1. Rb2O(110) [Fm-3m]/SiO2(001) [P41212] interface, lattice match 4: r2SCAN+rVV10 shortest nearest-neighbor distance across the interface 1.57 Å
2. (La,Ce)Ox-inserted amorphous SiO2/HfO2 (inserted cations: 75% La, 25% Ce): r²SCAN (remark: a learned potential made the glass) ΔVt -0.475 V, increase in stack thickness 2.96 Å, (E − E_crystalline oxide) per cation -0.320 eV
3. VH2(111) [Fm-3m]/FeNi3(111) [Pm-3m] interface: r2SCAN+rVV10 shortest nearest-neighbor distance across the interface 1.63 Å
4. YSi(001) [Cmcm]/AlInP2(112) [P-4m2] [zincblende (110)] interface: r2SCAN+rVV10 shortest nearest-neighbor distance across the interface 2.55 Å, potential step due to the interface dipole -1.73 eV
5. Fm-3m KF(100) on I-42d CuInS2(101), fit 2: r2SCAN+rVV10 work of separation 0.297 J m-2, shortest nearest-neighbor distance across the interface 2.07 Å, potential step due to the interface dipole -1.40 eV
6. Sr3As4(010) [Fdd2]/CsPbBr3(010) [Pnma] interface: r2SCAN+rVV10 work of separation 0.941 J m-2, shortest nearest-neighbor distance across the interface 2.76 Å, potential step due to the interface dipole -1.32 eV
7. LaAsTe(101) [Pnma]/KCl(100) [Fm-3m] interface: r2SCAN+rVV10 work of separation 0.358 J m-2, shortest nearest-neighbor distance across the interface 3.00 Å, potential step due to the interface dipole 0.881 eV
8. Rh(001) on Ta2O5(100) (B-type pentoxide structure): r2SCAN+rVV10 (remark: this method failed a lab check: a work of adhesion's change between two substrates) work of separation 1.67 J m-2, work of adhesion (capped at twice the metal surface energy) 1.67 J m-2, θc 117 deg
9. Fm-3m RbF(100) on Pm-3m SrTiO3(100): r2SCAN+rVV10 with HSE06 band edges valence band offset Ev(film) − Ev(substrate) -2.53 eV, conduction band offset Ec(film) − Ec(substrate) 1.88 eV
10. InGaP2(001) [P-4m2] [zincblende (100)]/BiOI(001) [P4/nmm] interface: r2SCAN+rVV10 work of separation 0.338 J m-2, shortest nearest-neighbor distance across the interface 3.38 Å, potential step due to the interface dipole 0.412 eV
11. amorphous Ta1O2.14N0.24 on GaN: dielectric-dependent PBE0 (remark: a learned potential made the glass) calculated insulator bandgap Eg 4.78 eV
12. interface of β-In0.25Ga1.75O3 with β-Al0.75In0.5Ga0.75O3, strained to β-In0.25Ga1.75O3 (001): a dielectric-dependent hybrid+SOC conduction band offset Ec(second layer) − Ec(first layer) 0.263 eV, calculated bandgap of the first layer 4.74 eV, calculated bandgap of the second layer 4.94 eV
13. β-AlIn0.5Ga0.5O3/β-Al0.75In0.5Ga0.75O3 on β-In0.5Ga1.5O3(010): a dielectric-dependent hybrid+SOC (remark: this method failed a lab check: barrier for holes) valence band offset Ev(first layer) − Ev(second layer) -0.0544 eV
14. ThNi2(10-11) [P6/mmm]/NiSi(001) [Pnma] interface: r2SCAN+rVV10 work of separation 3.68 J m-2, shortest nearest-neighbor distance across the interface 2.15 Å, contact potential difference -1.37 eV
15. Fm-3m LaTe(100) on I41/amd YVO4(110): r2SCAN+rVV10 with HSE06 band edges (remark: this method failed a lab check: a barrier's change between two metals on one substrate) Schottky barrier height for electrons 0.294 eV, Schottky barrier height for holes 4.16 eV
16. TiGe2(010) [Fddd]/WSi2(110) [I4/mmm] interface: r2SCAN+rVV10 work of separation 2.73 J m-2, shortest nearest-neighbor distance across the interface 2.48 Å, contact potential difference 0.289 eV
17. I4/mmm CsAuCl3(001) on I-4 ZnGa2S4(100): r2SCAN+rVV10 with HSE06 band edges valence band offset Ev(film) − Ev(substrate) 2.42 eV, conduction band offset Ec(film) − Ec(substrate) -0.312 eV
18. Pnma SrCaSn(100) on Ibam Ba2ZnSb2(010): r2SCAN+rVV10 with HSE06 band edges valence band offset Ev(film) − Ev(substrate) 0.196 eV, conduction band offset Ec(film) − Ec(substrate) 0.200 eV
19. Nb3B4(011) [Immm]/FeSe2(010) [Pnnm] interface: r2SCAN+rVV10 shortest nearest-neighbor distance across the interface 2.49 Å, potential step due to the interface dipole -0.791 eV
20. ScNiBi(110) [F-43m] covered by GaP(110) [F-43m]: r2SCAN+rVV10 with HSE06 band edges valence band offset Ev(film) − Ev(substrate) -1.09 eV, conduction band offset Ec(film) − Ec(substrate) 0.915 eV
21. MnNi7 (space group Fm-3m): r²SCAN maximum on-site magnetic moment 3.51 μ_B, Js 1.15 T, abs((N_↑ − N_↓)/(N_↑ + N_↓)) at EF 67 %, energy advantage of parallel spin alignment over the best alternative arrangement 87 meV per magnetic atom
22. YF3(101) [Pnma] covered by CaZnF4(112) [I41/a]: r2SCAN+rVV10 with HSE06 band edges valence band offset Ev(film) − Ev(substrate) 1.02 eV, conduction band offset Ec(film) − Ec(substrate) -1.47 eV
23. RbLuO2(0001) [R-3m]/Si(111) [Fd-3m] interface: r2SCAN+rVV10 shortest nearest-neighbor distance across the interface 3.77 Å
24. antimonene/GaGeTe van der Waals heterostructure: HSE06 with r2SCAN's spin-orbit shift calculated bandgap of the bottom layer 1.58 eV, calculated bandgap of the top layer 1.47 eV
25. rock-salt HfN (space group Fm-3m): r2SCAN+rVV10 interfacial adhesion work W_adh with α-alumina (0001) (DFT, r²SCAN+rVV10) 1.60 J m-2
26. Sn(101) [I41/amd]/PtSi(101) [Pnma] interface, lattice match 3: r2SCAN+rVV10 work of separation 1.81 J m-2, shortest nearest-neighbor distance across the interface 2.69 Å, contact potential difference -1.04 eV
27. W2C(010) [Pbcn]/Mg(10-10) [P63/mmc] interface: r2SCAN+rVV10 work of separation 3.24 J m-2, shortest nearest-neighbor distance across the interface 2.09 Å
28. C2Ti3 MXene (space group P63/mmc): r²SCAN mass density 4.52 g/cc, E_compound − E_competing phases 89 meV atom⁻¹, cohesive energy (E_coh) 6.66 eV/atom, N(EF) 0.27 per eV per atom
29. Cd(10-10)/ML SnSe contact: r2SCAN+rVV10 shift of the vacuum level caused by the 2D overlayer -0.0453 eV
30. Rh(111) [Fm-3m]/Tl(0001) [P63/mmc] interface: r2SCAN+rVV10 work of separation 2.56 J m-2, shortest nearest-neighbor distance across the interface 2.68 Å, contact potential difference 1.59 eV
31. CTaV2 (space group C2221): r²SCAN average volume per atom 12.8 Å3/atom
32. ZrH2(101) [I4/mmm] contact to Ba3P4(100) [Fdd2], lattice match 3: r2SCAN+rVV10 with HSE06 band edges (remark: this method failed a lab check: a barrier's change between two metals on one substrate) Schottky barrier height for electrons 0.313 eV, Schottky barrier height for holes 0.758 eV